Computed values

Q: What does r2SCAN meta-GGA give for orthorhombic Y₅Pt₂In₄(320) in Pbam?
A: The surface formation energy is 1.29 J/m2.

Q: What does r2SCAN meta-GGA give for monoclinic LuV₆S₈ in P2/m?
A: The maximum atomic magnetic moment μ_max is 2.20 μ_B, the net magnetization is 0.00 T and the E(lowest non-FM order) − E(FM) is -159 meV per magnetic atom.

Q: What does r2SCAN meta-GGA give for tetragonal Ti₂Ru₂PtTe in I4/mmm?
A: The theoretical density is 8.95 g cm⁻³, the energy relative to competing phases is 200 meV atom⁻¹, the E_coh per atom is 5.55 eV per atom and the N(EF) is 0.52 per eV per atom.

Q: What does r2SCAN meta-GGA give for orthorhombic Mg₂₁O₂₀ in Pmmm?
A: The E_form is -2.78 eV per atom.

Task: estimate the r2SCAN meta-GGA result for orthorhombic MgSi₂O₅(101) in Pnna.
Answer: VBM depth below vacuum 6.56 eV

Task: estimate the r2SCAN meta-GGA result for monoclinic ordered InAs₀.₆P₀.₄ in C2.
Answer: shear modulus μ 31 GPa and Young modulus 80 GPa

Q: What does HSE06 hybrid DFT give for monoclinic Cu₂HgGeTeS₃ in Cm?
A: The E_form is -0.34 eV per atom.

Task: estimate the r2SCAN meta-GGA result for monoclinic lithium niobite (LiNbO₂) in Cm.
Answer: B0 132 GPa